First-principles data

| Crystal | Space group | System | Theory | Remark | Result |
|---|---|---|---|---|---|
| ZnSe | P3m1, no. 156 | biaxial ε_∥ = +1%, (0001) plane | PET-OMAD-S (machine-learned potential) | - | energy difference ΔE with respect to the unstrained lattice 1.774 meV atom⁻¹; half-trace of the in-plane stress tensor (compression negative) 1.247 GPa |
| BeO | F-43m | +3% biaxial strain in the (001) plane | DFT (PBEsol) | - | energy difference ΔE with respect to the unstrained lattice 12.44 meV atom⁻¹; half-trace of the in-plane stress tensor (compression negative) 9.519 GPa |
| GaBNP | Pmc21 | -3.6% uniaxial strain along [100] | r2SCAN meta-GGA | - | energy difference ΔE with respect to the unstrained lattice 15.88 meV atom⁻¹; applied uniaxial stress (σ > 0 for tension) -12.10 GPa |
| InGa₃N₄ | P4̄m2, no. 115 | uniaxial strain ∥ [100]: +1.5% | GFN1-xTB (tight binding) | - | energy difference ΔE with respect to the unstrained lattice 1.219 meV atom⁻¹; applied uniaxial stress (σ > 0 for tension) 1.850 GPa |
| AlNbO₄ | Pnc2, no. 30 | uniaxial strain ∥ [100]: +0.8% | DFT (PBEsol) | - | energy difference ΔE with respect to the unstrained lattice 0.614 meV atom⁻¹; applied uniaxial stress (σ > 0 for tension) 2.451 GPa |
| beta-MoSi2 | P6222 | +3.6% shear strain between [1-100] and [0001] | PET-OMAD-S (machine-learned potential) | - | energy difference ΔE with respect to the unstrained lattice 6.688 meV atom⁻¹; tangential stress 4.529 GPa |
| Heusler ZrRu₂Sn | - | biaxial ε_∥ = -0.5%, (001) plane | HISS | - | energy difference ΔE with respect to the unstrained lattice 1.160 meV atom⁻¹; half-trace of the in-plane stress tensor (compression negative) -2.331 GPa |
| Cs₂Pb₂I₂Cl₃Br | Amm2, no. 38 | under +5.4% shear between [100] and [001] | SG4 | - | energy difference ΔE with respect to the unstrained lattice 1.286 meV atom⁻¹; tangential stress 0.217 GPa |
| chalcopyrite ZnGeP₂ | I4̄2d, no. 122 | biaxial ε_∥ = +0.5%, (110) plane | DFT (PBEsol) | - | energy difference ΔE with respect to the unstrained lattice 0.551 meV atom⁻¹; half-trace of the in-plane stress tensor (compression negative) 0.892 GPa |
| zinc-blende InP | - | under +2.4% shear between [110] and [001] | WC | - | energy difference ΔE with respect to the unstrained lattice 1.963 meV atom⁻¹; tangential stress 1.030 GPa |
| NaScPb₂O₆ | R3, no. 146 | biaxial ε_∥ = -0.5%, (101̄0) plane | MACE-MPA-0 (machine-learned potential) | - | energy difference ΔE with respect to the unstrained lattice 0.355 meV atom⁻¹; half-trace of the in-plane stress tensor (compression negative) -0.824 GPa |
| PtAu₂ | C2/m, no. 12 | uniaxial strain ∥ [100]: -1.2% | EAM (force field) | - | energy difference ΔE with respect to the unstrained lattice 0.630 meV atom⁻¹; applied uniaxial stress (σ > 0 for tension) -0.831 GPa |
| Cd₂Sn₂AsSb₃ | C2, no. 5 | uniaxial strain ∥ [100]: -1.5% | GAM | - | energy difference ΔE with respect to the unstrained lattice 1.179 meV atom⁻¹; applied uniaxial stress (σ > 0 for tension) -0.609 GPa |
| CuAgB₂S₄ | I4̄, no. 82 | biaxial ε_∥ = -1.2%, (100) plane | r2SCAN meta-GGA | - | energy difference ΔE with respect to the unstrained lattice 2.064 meV atom⁻¹; half-trace of the in-plane stress tensor (compression negative) -1.831 GPa |
| Ca2Cu2PAs | P-6m2 | -1.6% uniaxial strain along [1-100] | HSE06 hybrid DFT | - | energy difference ΔE with respect to the unstrained lattice 2.538 meV atom⁻¹; applied uniaxial stress (σ > 0 for tension) -2.648 GPa |
| Rb₂AuCl | Cmcm, no. 63 | uniaxial strain ∥ [010]: +2.4% | TM | - | energy difference ΔE with respect to the unstrained lattice 1.501 meV atom⁻¹; applied uniaxial stress (σ > 0 for tension) 0.576 GPa |
| BeCdSi₂As₄ | I4̄, no. 82 | -2.25% strain along the [001] axis, no transverse cell relaxation | r2SCAN meta-GGA | - | energy difference ΔE with respect to the unstrained lattice 4.032 meV atom⁻¹; applied uniaxial stress (σ > 0 for tension) -2.712 GPa |
| GeSi₇ | I4̄2m, no. 121 | +3% biaxial strain in (001), no Poisson relaxation | PET-MAD-S 1.6 (machine-learned potential) | - | energy difference ΔE with respect to the unstrained lattice 21.12 meV atom⁻¹; half-trace of the in-plane stress tensor (compression negative) 5.197 GPa |
| MgZnIn4O8 | F-43m | -0.75% uniaxial strain along [111] | DFT (PBEsol) | - | energy difference ΔE with respect to the unstrained lattice 0.409 meV atom⁻¹; applied uniaxial stress (σ > 0 for tension) -1.364 GPa |
| SrPdF₆ | Fm3̄m, no. 225 | biaxial ε_∥ = +3%, (001) plane | r²SCAN+D3(BJ) | - | energy difference ΔE with respect to the unstrained lattice 13.93 meV atom⁻¹; half-trace of the in-plane stress tensor (compression negative) 3.377 GPa |
| Cu2CdGeSeTe3 | Cm | +0.75% biaxial strain in the (001) plane | MACE-MPA-0 (machine-learned potential) | - | energy difference ΔE with respect to the unstrained lattice 0.501 meV atom⁻¹; half-trace of the in-plane stress tensor (compression negative) 0.379 GPa |
| MgCdZnS₃ | R3m, no. 160 | uniaxial strain ∥ [112̄0]: +1% | r2SCAN meta-GGA | - | energy difference ΔE with respect to the unstrained lattice 0.425 meV atom⁻¹; applied uniaxial stress (σ > 0 for tension) 0.601 GPa |
| BaCaZnTe₃ | Cmcm, no. 63 | under +6.75% shear between [001] and [100] | DFT (PBEsol) | - | energy difference ΔE with respect to the unstrained lattice 9.239 meV atom⁻¹; tangential stress 1.370 GPa |
| TiAs₂S₆ | R3, no. 146 | biaxial ε_∥ = -1.5%, (0001) plane | r²SCAN+D3(BJ) | - | energy difference ΔE with respect to the unstrained lattice 2.833 meV atom⁻¹; half-trace of the in-plane stress tensor (compression negative) -1.311 GPa |
| RbKPdBr₄ | Pmmm, no. 47 | under +1.12% shear between [001] and [100] | r2SCAN meta-GGA | - | energy difference ΔE with respect to the unstrained lattice 0.094 meV atom⁻¹; tangential stress 0.075 GPa |
| rock-salt CsF | Fm-3m | +1.6% uniaxial strain along [001], other dimensions held | PET-OMAD-S (machine-learned potential) | - | energy difference ΔE with respect to the unstrained lattice 0.931 meV atom⁻¹; applied uniaxial stress (σ > 0 for tension) 0.676 GPa |
| Pb₂SeTe | P4/nmm, no. 129 | biaxial ε_∥ = +2.4%, (001) plane | HISS | doubtful | energy difference ΔE with respect to the unstrained lattice 13.59 meV atom⁻¹ |
| MgCdPbZnSe₄ | I4̄, no. 82 | uniaxial strain ∥ [110]: +2% | PET-OMAD-S (machine-learned potential) | - | energy difference ΔE with respect to the unstrained lattice 0.309 meV atom⁻¹; applied uniaxial stress (σ > 0 for tension) 0.132 GPa |
| GaAl₂As₃ | I4̄m2, no. 119 | biaxial ε_∥ = +1.2%, (110) plane | DFT-LDA | - | energy difference ΔE with respect to the unstrained lattice 2.244 meV atom⁻¹; half-trace of the in-plane stress tensor (compression negative) 1.323 GPa |
| CaF2 | Fm-3m | -1.5% uniaxial strain along [111] | DFT-LDA | - | energy difference ΔE with respect to the unstrained lattice 0.964 meV atom⁻¹; applied uniaxial stress (σ > 0 for tension) -1.619 GPa |
| MoW3 | Immm | +1% biaxial strain in the (010) plane | PET-OMat-S (machine-learned potential) | - | energy difference ΔE with respect to the unstrained lattice 4.655 meV atom⁻¹; half-trace of the in-plane stress tensor (compression negative) 4.621 GPa |
| Sc₂PBi | P6₃/mmc, no. 194 | biaxial ε_∥ = +1.5%, (112̄0) plane | PET-OMAD-S (machine-learned potential) | - | energy difference ΔE with respect to the unstrained lattice 3.375 meV atom⁻¹; half-trace of the in-plane stress tensor (compression negative) 1.655 GPa |